Computed values

crystal; space group; case; functional; remark; E_surf [J m-2]
tetragonal GaMoO4F(100) surface; P4/nmm; slab thickness = 13.6 Å; HSE; -; 0.37
monoclinic Au4Ag5In(100) surface; C2/m; slab thickness = 14.5 Å; SevenNet-l3i5 (machine-learned potential); -; 0.90
rhombohedral Mg2BiN(11-20) surface; R-3m; slab thickness = 8.2 Å; HSE; doubtful: it includes the strain energy of another functional's geometry; 1.22
tetragonal BaAu2InBi(100) surface; I-4m2; slab thickness = 7.0 Å; r²SCAN; -; 0.59
trigonal GaPbIO6(11-20) surface; P312; slab thickness = 5.2 Å; optPBE-vdW; doubtful: it includes the strain energy of another functional's geometry; 0.91
hexagonal Pd5AgSn3(11-20) surface; P6_3/mcm; slab thickness = 7.9 Å; r2SCAN+rVV10; -; 1.45
In3PAs2; Imm2; (100) surface, 6.4 Å film; WC; doubtful: it includes the strain energy of another functional's geometry; 0.63
tetragonal Y2Sc2Ge2N(100) surface; I4/mmm; slab thickness = 10.6 Å; SOGGA; doubtful: it includes the strain energy of another functional's geometry; 1.62
rhombohedral KClF6(11-20) surface; R-3; slab thickness = 3.7 Å; GGA-PBEsol; -; 0.07
tetragonal TaMo8(110) surface; I4/mmm; slab thickness = 13.3 Å; SevenNet-0 (machine-learned potential); -; 2.49
MgIr2O6; P42/mnm; (001) surface, 9.3 Å film; LDA; doubtful: it includes the strain energy of another functional's geometry; 2.98
ReSeTe; F-43m; (001) surface, 15.3 Å film; r2SCAN+rVV10; doubtful: it includes the strain energy of another functional's geometry; 0.77